We ran PBEsol on Sc-substituted polar orthorhombic HfO₂ with Sc on 6.25% of cation sites and 1.56% of the O sites vacant to compensate it (unstressed, a single quasi-random Hf₃₀Sc₂O₆₃ supercell, uniform P reversal in which polar and spacer layers trade places) (remark: not checked against measurements; another path to the same state is lower) and found that its polarisation switching barrier is 96.2 meV per formula unit.
When CHCHCCCH adsorbed on the Co/Si-terminated CoSi(100) surface is calculated with rev-vdW-DF2, the adsorbate net charge from Bader charge analysis is -2.36 e, the work function change upon adsorption at one adsorbate per 1.17 nm² is -0.31 eV and the maximum harmonic vibrational wavenumber of the adsorbate is 3051 1/cm.
We ran rev-vdW-DF2 on C4* (star) → CCC* + C* on Mo(110) (star-C4: three bare carbon atoms around a fourth) (remark: this method missed its lab check) and found that its forward barrier Ea,fwd, referenced to the adsorbed reactant is 0.29 eV.
When a 3-atom Cu cluster on bare hexagonal La2O3(0001) (unreacted with the surface) is calculated with rev-vdW-DF2 (remark: the same calculation in r2SCAN+rVV10 missed its lab check), the energy of the heaped or upright form less the flat-lying form is 0.29 eV.
When the reaction O-H* + Hf(NMe2)4 → O-Hf(NMe2)3* + HNMe2 (Hf(NMe2)4 = tetrakis(dimethylamido)hafnium) at a full inhibitor layer of (dimethylamino)trimethylsilane (bound by SiMe3(NMe2) + H* → SiC3H9* + C2H7N; 3.9 per nm²) on amorphous Ta₂O₅ surface with an OH density of 4.7 nm⁻² (A = 1.27 nm², P = 10 Pa) is calculated with transition-state theory on r²SCAN+rVV10 (remark: not checked against measurements; from a constrained structure, not a true saddle; one patch of a glass that a learned potential made; the slab has a lower form; with estimated vibrations), the log10(ν / s⁻¹) of the reaction out of the adsorbed state at 250 °C is 8.5 and the log10 of the rate constant from the adsorbed state in s⁻¹ at 250 °C is -43.6.
When the formation of trigonal-bipyramidal [AlF₄(H₂O)]⁻(aq) from octahedral [AlF₄(H₂O)₂]⁻(aq) (both singlets) (balanced with H2O(l)) is calculated with LC-ωPBE-D3(BJ)/SMD//B3LYP-D4 with no outer waters (remark: not checked against measurements), the standard Gibbs energy change at 25 °C is -14.6 kJ/mol.
When an O atom (in Cl3H2MoO2; bonded to H and Mo; donating an H bond to O; one of 2 alike) of the adsorbed product of the step O-MoOCl3* + H2O → O-MoCl3(OH)2* (earlier: MoOCl4 binds at O-H and loses Cl as HCl) on α-cristobalite SiO2(101) with 4.9 single silanols per nm² (coverage 0.61 per nm²) is calculated with PBEsol ΔSCF on r²SCAN+rVV10 geometries (remark: not checked against measurements; the product may have lower forms), the O 1s core-electron binding energy shift (ΔCEBE) relative to O bound to Mo in an isolated MoOCl₄ molecule is -1.28 eV.
We ran PBEsol ΔSCF on r²SCAN+rVV10 geometries on a surface Ni atom (bonded to H and 5 Si, and to Si of the adsorbate; 0.2 Å above the adsorbate-free surface's top heavy atom) beside intact adsorbed SiH3(NiPr2) on bare Pnma-NiSi(010) (shortest cell edge along b) (θ = 0.89 nm⁻²) (remark: its lab check passed, but had no case like this; the thin slab distorts; the surface is metastable, as it has a lower form) and found that its EB(Ni 2p3/2) − EB(substrate Ni 2p3/2) is -0.43 eV.
We ran ωB97M-V//ωB97X-D3(BJ) on the gas-phase dissociative electron attachment e⁻ + Htfac → CF3C(OH)CHCO + CH3⁻ (parent molecule: trifluoroacetylacetone (enol)) (remark: not checked against measurements) and found that its Eth (thermochemical, 0 K) is 3.83 eV.
When O vacancy in the vicinity of the a-InGaZnO₄/a-SiO₂ interface (model no. 2) (at a depth of 5.7 Å in amorphous SiO₂ from interface 1, 2-fold coordinated by Si) is calculated with HISS (remark: one site in one model; the same calculation in HSE06 missed its lab check), the effective correlation energy U_eff at charge state +1 is -2.51 eV.
When a V_O+2H complex in a-InGaZnO (In:Ga:Zn = 1:1:4) (averaged over sites) is calculated with HSE06 (relaxed in HSE06) + transition-state theory with r²SCAN prefactors (remark: a learned potential made the glass; not checked against measurements; a larger cell would probably lower r2SCAN's barrier at some sites), the log10 hop frequency per second over the lowest barrier taking two H bonded to metals to H₂, charge 0, 100 °C is -7.9, the log10 hop frequency per second over the lowest barrier taking two H bonded to metals to H₂, charge 0, 250 °C is -1.8 and the log10 hop frequency per second over the lowest barrier taking two H bonded to metals to H₂, charge 0, 400 °C is 1.6.
We ran HSE06 on F_O in amorphous In-Ga oxide (In:Ga = 1:2) (on a threefold-coordinated O site with Ga (1.84, 1.88 Å) and In (2.17 Å) neighbors in the pristine host) (remark: a learned potential made the glass; not checked against measurements; one site in one model) and found that its ΔE for filling V_O with ½F₂ (q = 0 → +1, EF = E_CBM, negative if favorable) is -4.51 eV and its ΔE for filling V_O with ½F₂ (q = +2 → +1, EF = E_CBM, negative if favorable) is -3.16 eV.
We ran transition-state theory on rev-vdW-DF2//r²SCAN+rVV10 on the reaction [CH3S]* + MoCl5 → Cl* + [CH3S]MoCl4 at a full inhibitor layer of methanethiol (bound by MeSH + OH* → CH3S* + H2O; 4.5 per nm²) on amorphous Al2O3 with 7.2 OH per nm² (1.11 nm² cell, gas at 10 Pa) (remark: not checked against measurements; from a constrained structure, not a true saddle; one patch of a glass that a learned potential made; the adsorbed product is only the whole precursor, with a bridging ligand; the products lie above the transition state; the slab has a lower form; with estimated vibrations) and found that its log10 of the net turnover frequency in s⁻¹ at 250 °C, neglecting competing reactions is 4.1, its log10 of the net turnover frequency in s⁻¹ at 400 °C, neglecting competing reactions is 4.1 and its log10 of the net turnover frequency in s⁻¹ at 550 °C, neglecting competing reactions is 3.7.
We ran harmonic transition-state theory on optB88-vdW//rev-vdW-DF2 on the reaction Ru(cymene)* + O* → Ru* + cyclo[C(CH(CH3)2)CHCHC(CH3)(O)CHCH]* on Ru(10-11) (cymene: p-cymene) (remark: the same calculation in rev-vdW-DF2 missed its lab check on barriers; the saddle is only one stage's, and another may be higher; DFT didn't follow the whole path) and found that its log10 of the forward reaction rate per site in s⁻¹ at unit coverages and 200 °C is -14.1, its log10 of the forward reaction rate per site in s⁻¹ at unit coverages and 300 °C is -9.6, its log10 of the forward reaction rate per site in s⁻¹ at unit coverages and 400 °C is -6.5 and its log10 kb (s⁻¹ per site, unit coverages) at 300 °C is -0.5.
We ran r²SCAN+rVV10 on antipolar HfO₂ (orthorhombic, Pbca, No. 61) with cation-site occupancies of 6.25% Al and 6.25% Sc and a compensating O-site vacancy fraction of 3.12% (fully relaxed, single Hf₂₈Al₂Sc₂O₆₂ SQS) and found that its effective coordination number of aluminum is 5.4, its mean Al bond length is 1.929 Å, its effective coordination number of hafnium is 6.6, its mean Hf bond length is 2.121 Å, its effective coordination number of scandium is 6.0 and its mean Sc bond length is 2.142 Å.
When the (211) surface of antipolar orthorhombic (Pbca) Hf0.5Zr0.5O2 (long axis a, bare, lowest termination found) is calculated with r²SCAN+rVV10 (remark: not checked against measurements), the surface energy is 1.56 J/m².
When gaseous OsO3F2 (name: difluorotrioxoosmium) is calculated with binary-encounter-Bethe (BEB) theory on Hartree-Fock orbitals with an ωB97M-V threshold (remark: not checked against measurements; its ionization threshold is unsure; Hartree-Fock's electronic state may differ from DFT's), the total EI cross section (15 eV) is 0.0759 Å², the total EI cross section (20 eV) is 0.862 Å², the total EI cross section (30 eV) is 3.51 Å², the total EI cross section (50 eV) is 6.58 Å², the total EI cross section (70 eV) is 7.92 Å² and the total EI cross section (100 eV) is 8.60 Å².
We ran PBEsol on r²SCAN geometries on slip on (001) with slip vector [100] in hafnium disilicide [Cmcm, No. 63] (1.82 Å gap between the atomic planes sheared past each other, b as the long axis and c as the short axis) (remark: not checked against measurements) and found that its γ_usf, relaxed parallel as well as perpendicular to the slip plane is 1390 mJ/m².
We ran r²SCAN-D4//ωB97X-D3(BJ) on the gas-phase abstraction Al(CH3CH(CH3)O)(CH3)2 + OH → Al(CH3CH(CH3)O)(CH2)(CH3) + H2O (remark: the same calculation in ωB97M-V missed its lab check on activation energies; the saddle lies below the separated products) and found that its ΔH‡ (298 K, doublet path, vs. separated reactants) is -125.3 kJ/mol.
When Zn_W at the (112) CTB in wolfram [Im3̄m, No. 229] is calculated with r²SCAN, the Bader charge on Zn at the site closest to the fault plane is 0.00 e, the d_min(Zn–X) at the site nearest the fault plane, X = any neighboring atom is 2.754 Å, the QTAIM charge of Zn at a site remote from the fault is 0.01 e, the dNN(Zn) far from the fault is 2.766 Å and the relaxation volume far from the fault is -1.7 Å³.
We ran r²SCAN on an In atom (bonded to 7 O; 3.69 Å from the defect) at interstitial H (charge +1; as a hydroxyl; nearest metals Zn at 2.4 Å, Zn at 2.4 Å, In at 2.5 Å, Ga at 2.6 Å and Ga at 2.9 Å) in InGaZnO₄ quenched into the amorphous state at 3 K ps⁻¹ (remark: not checked against measurements; a learned potential made the glass; includes a lasting rearrangement of the glass; without the cell's charged background, about 0.2 eV higher per unit of positive charge; with the core hole its sign may differ) and found that its initial-state contribution to the In 1s binding energy shift from the average over In atoms in the defect-free film is -0.19 eV and its initial-state In 1s core-level binding energy shift relative to the same atom in the defect-free structure is 0.08 eV.
When the polar dissociation of an isolated AsHI molecule to AsI⁺ and H⁻ by electron impact is calculated with CCSD(T)//ωB97X-D3(BJ) (remark: not checked against measurements), the Eth (thermochemical, 0 K) is 10.38 eV.
We ran r²SCAN+rVV10 on calcium- and titanium-codoped wurtzite AlN, with 8.33% and 8.33% of cation sites occupied, respectively ((0001)-oriented film at +2% biaxial strain, single Al₄₀Ca₄Ti₄N₄₈ special quasirandom structure, monodomain) (remark: this method missed its lab check) and found that its d33,f (clamped film, out-of-plane) is 8.79 pm/V.
We ran HSE06 on the complex formed by interstitial F and a missing Si atom in zinc-blende SiGe [F4̄3m, No. 216] (ordered alloy, total magnetic moment 2 μB for q = -1 and 1 μB for q = -2) (remark: the same atoms are lower as another defect; the spin is unsure; such barriers missed their lab check, and real ones can be far lower) and found that its classical barrier for electron capture at charge state -1 (configuration-coordinate diagram) is 0.01 eV, its Marcus activation energy for electron capture by the defect in charge state -1 is 0.01 eV and its activation barrier for capture of a hole at charge -2, Marcus model is 1.20 eV.
When Os₂Al₃ [I4/mmm, No. 139] is calculated with PBEsol (remark: not checked against measurements), the electron-phonon coupling constant λ is 0.235, the λtr (∥ a) is 0.245, the transport electron-phonon coupling strength λtr for current along c is 0.245 and the ω_log is 19.0 meV.
When wz-GaN with a cation-site La concentration of 8.33% (uniform switching path through layered-hexagonal, (0001) film, ε_biax = +3%, one quasirandom Ga₄₄La₄N₄₈ cell) is calculated with LDA (remark: not checked against measurements), the polarisation switching barrier is 384.9 meV per formula unit, the energy difference between the reversed and initial states at fixed dopant positions is 1.3 meV per formula unit and the ½ΔP on switching, c-axis component is 116.8 μC/cm2.
When C15 CsBi₂ (r2SCAN-relaxed structure) is calculated with r²SCAN + SOC + Boltzmann transport with a constant mean free path (remark: the same calculation in r2SCAN missed its lab check; without dispersion, so weakly bound layers or chains may lie too far apart), the ordinary low-field Hall coefficient RH at 295 K (negative for electrons) is -3.49 ×10⁻¹⁰ m³/C.
When an H atom (neighbours In at 2.20 Å (which has 6 O); nearest O at 2.30 and 2.39 Å) with the most spin in its sphere at interstitial H (charge 0; as H on metal; nearest metals In at 2.2 Å, In at 2.6 Å, Ga at 2.6 Å, In at 2.7 Å and In at 3.0 Å) in a-InGaZnO (In:Ga:Zn = 4:1:1) is calculated with LAK on r²SCAN geometries (remark: a learned potential made the glass; the structure isn't a minimum in HSE06; this form is never the stable one in HSE06), the s-orbital spin population in the atom's PAW sphere is 0.296 electrons.
When an unsupported 5-cation-layer ZrO₂ (101) slab cleaved from the tetragonal P42/nmc phase (indexed in a 3.6 × 3.6 × 5.2 Å basis, double-sided H₂O adsorption, 3 per side per 45 Å² cell) is calculated with r²SCAN+rVV10 (remark: not checked against measurements), the average bond length in cation layer 1 from the surface (averaged over both surfaces) is 2.124 Å, the average bond length in cation layer 2 from the surface (averaged over both surfaces) is 2.144 Å and the average bond length in cation layer 3 from the surface (averaged over both surfaces) is 2.149 Å.
When the Y self-interstitial in Al₃Y [P6₃/mmc, No. 194] is calculated with PBEsol + transition-state theory with r²SCAN vibrations (remark: the same calculation in r2SCAN missed its lab check on diffusion in compounds; a lower path may exist), the log10 Dd ∥ c (defect diffusivity in cm²/s, T = 300 °C) is -15.2.
When an In atom (bonded to 6 O at 2.11 to 2.23 Å) in amorphous In-Zn oxide (In:Zn = 1:1) (defect-free, quenched sample 3) is calculated with r²SCAN (remark: such values missed their lab check, which had only other elements; a learned potential made the glass; the sign means little, as η is near 1), the ¹¹⁵In NMR quadrupolar coupling parameter C_Q is -121 MHz and the quadrupole asymmetry parameter η is 1.
We ran r²SCAN+rVV10 on the reaction Mg* + CH3CN(g) → Mg(CH3CN)* at a top Mg atom (originally bonded to 5 Cl) on (101̄4)-oriented MgCl₂ surface (cell area 1.56 nm²) (remark: not checked against measurements) and found that its ligand-uptake reaction energy is -0.92 eV.